TiCo5 (space group F-43m) | PET-OMat-S (machine-learned potential) | K0 168 GPa